DFT results

At the DFT (r2SCAN) level, Rb2HgS2 (I4/mmm) shows a volume of 38.0 Å3/atom.